DFT results

Within HSE06 on r2SCAN geometries, an O atom (bonded to 1 In and 3 Zn; 3.49 Å from the defect) at an O vacancy holding one H (charge -1; as H on metal; the missing O was bonded to 1 Ga and 2 Zn; nearest metals Zn at 1.6 Å, Zn at 1.9 Å, Ga at 2.0 Å, Zn at 2.9 Å and Ga at 3.3 Å) in amorphous indium gallium zinc oxide with an atomic ratio of In:Ga:Zn = 1:1:2 (remark: such values missed their lab check; a learned potential made the glass; it may ionize in a larger cell; metals trap two of the electrons, and in HSE06 such forms are almost never as stable as charge +1) is found to have a quadrupole coupling C_Q of ¹⁷O of -3.05 MHz.

Ru(cyclo[CCHCHCHCHCH])(chd) adsorbed on Ru(10-11) (chd: 1,3-cyclohexadiene) was studied in RPBE//rev-vdW-DF2 (remark: the same calculation in rev-vdW-DF2 missed its lab check), where its formation energy (against Ru(s), CH4(g) and H2(g)) equals 13.60 eV.

Ni(PF₃)₄* on Si-terminated NiSi₂(111) was studied in optB88-vdW//rev-vdW-DF2 (remark: the same calculation in rev-vdW-DF2 missed its lab check on binding energies), where its harmonic free energy of adsorption at 10 Pa (200 °C) equals 0.69 eV, its harmonic free energy of adsorption at 10 Pa (300 °C) equals 0.97 eV and its harmonic free energy of adsorption at 10 Pa (400 °C) equals 1.24 eV.

Within transition-state theory with Eckart tunneling on PW6B95-D3(BJ)//ωB97X-D3(BJ), the gas-phase reaction Ni(tmeda)Cl₂ + SiH₂Cl₂ → NiH(tmeda)Cl + SiHCl₃ (tmeda: tetramethylethylenediamine) (remark: not checked against measurements) is found to have a log10 of the rate constant in cm³ molecule⁻¹ s⁻¹ (100 °C, high-pressure limit) of -20.6, a log10 of the rate constant in cm³ molecule⁻¹ s⁻¹ (200 °C, high-pressure limit) of -19.5, a log10 of the rate constant in cm³ molecule⁻¹ s⁻¹ (300 °C, high-pressure limit) of -18.8 and a log10 of the rate constant in cm³ molecule⁻¹ s⁻¹ (400 °C, high-pressure limit) of -18.4.

Within r²SCAN, the 180° DW on (110) in tetragonal KNbO₃ (at -3% biaxial strain across the polar axis) (remark: not checked against measurements) is found to have a wall energy of 63.1 mJ/m² and a change in polarization across the wall of 139.9 μC/cm².

Within rev-vdW-DF2, Cl in place of one Si atom 0.3 Å below the Si-terminated C49-TiSi2(021) surface (axes a < c < b, Cl relaxes off the site) (remark: the real surface would probably be partly covered by its own adatoms) is found to have a height of Cl above the clean surface's top atoms of 1.08 Å, a displacement of Cl from the lattice site of 1.87 Å, a distance from Cl to the nearest Ti of 2.26 Å, a Bader charge of Cl of -0.59 e and a largest displacement of a host atom of 0.21 Å.

An O atom (bonded to 1 In, 1 Ga and 2 Zn; 3.15 Å from the defect) at interstitial H (charge -1; as H on metal; nearest metals Ga at 1.6 Å, Ga at 2.0 Å, In at 2.6 Å, Zn at 3.5 Å and Zn at 3.5 Å) in amorphous InGaZnO4 (cooled at 270 K/ps) was studied in LAK on r2SCAN geometries (remark: such values missed their lab check; a learned potential made the glass; usually not the lowest form at this charge; the sign means little, as η is near 1), where its quadrupole coupling C_Q of ¹⁷O equals 1.39 MHz.

brookite-type TiO₂ with 2 In on the Ti sublattice and 1 vacancy on the O sublattice per 8 formula units (lowest arrangement found, stress-free) was studied in HSE06 on r2SCAN+rVV10 geometries (remark: the same calculation in r2SCAN+rVV10 missed its lab check; these methods wrongly put other TiO2 phases below rutile; the brookite cell's phonons weren't tested), where its energy relative to the rutile phase equals -46.5 meV per formula unit.

Sn_Hf–V_O in m-HfO₂ (charge -1, spin 1/2, on the O site with 3 Hf at a mean 2.08 Å, about C1 symmetry, nucleus: Sn with 3 O at 2.12 to 2.44 Å, part of the defect and with the most spin) was studied in PBEsol on HSE06 geometries, where its net spin on the atom (in its Voronoi cell) equals 0.347 electrons.

Within LDA, the polar Pca2₁ phase of ZrO₂ with 12.5 cat.% Lu and compensating vacancies on 3.12% of O sites (stress-free, one quasi-random Zr28Lu4O62 cell, single domain, axis 1 the long one and 3 along the polarization as counted from fluorite) (remark: not checked against measurements; the polar phase is strongly distorted; uncertain, as one strain is very soft; the atoms moved further after the cell was relaxed, which leaves some stress) is found to have a piezoelectric constant d31 of 31.9 pm/V, a piezoelectric constant d32 of -19.2 pm/V, a piezoelectric constant d15 of 5.6 pm/V and a piezoelectric constant d24 of 32.8 pm/V.

The band of the Si-O stretch of OH bonded to Hf and Si (mixed with the motion of the slab's own bonds; one mode per cell) at the reacting site after the step O-H* + HfCl4 → O-HfCl3* + HCl on α-cristobalite SiO2(101) with 4.9 single silanols per nm² (1.6 nm² cell) was studied in r2SCAN+rVV10 (remark: the product may have lower forms), where its mean length of the stretching bonds equals 1.675 Å and its Cartesian force constant between the bond's two atoms (along the bond) equals 18.7 eV/Å².

the gas-phase dissociative ionization e⁻ + SnMeI → SnI + CH3⁺ + 2 e⁻ was studied in CCSD(T)//ωB97X-D3(BJ) (remark: not checked against measurements), where its thermochemical threshold energy at 0 K equals 12.10 eV.

Cuᵢ migration in Ta₂C (space group P-3m1, trigonal) was studied in r²SCAN, where its Bader charge of Cu (in the lowest state) equals -1.44 e, its magnetic moment of Cu (in the lowest state) equals 0.0 μB, its relaxation volume (in the lowest state) equals 15.1 Å³, its shortest Cu-Ta distance (in the lowest state) equals 2.34 Å and its shortest Cu-C distance (in the lowest state) equals 2.52 Å.

Ti in place of one Si atom 3.1 Å below the Ni-terminated δ-Ni2Si(100) surface (axes b < a < c) was studied in BEEF-vdW on rescaled rev-vdW-DF2 geometries (remark: the same calculation in rev-vdW-DF2 missed its lab check on pure metals), where its segregation energy (from the like site 3.5 Å deep, negative if this site is favored) equals -0.06 eV.

The etch step *NH + HBr(g) → Br (on 1 Al) + *NH-H (HBr splitting its H-Br bond; once the site has reacted with 1 HBr) on bare AlN(10-10) (0.93 nm² cell) was studied in HSE06-D3(BJ)//r2SCAN+rVV10 (remark: not checked against measurements), where its activation barrier (from the adsorbed state) equals 0.38 eV, its transition-state energy (relative to the separated reactants) equals -0.41 eV and its reverse barrier equals 2.03 eV.

An O atom (neighbours Ga at 1.91 Å (which has 5 O), Zn at 2.00 Å (4 O), In at 2.08 Å (5 O), Zn at 2.27 Å (5 O)) in amorphous In-Ga-Zn oxide (In:Ga:Zn = 1:2:1) (defect-free, quenched sample 3, 1 eV broadening, energy scale calibrated to ZnO's measured peak) was studied in r2SCAN with half a core hole (remark: not checked against measurements; a learned potential made the glass), where its peak cross-section of the O K-edge absorption (the only peak) equals 1.56 Mb.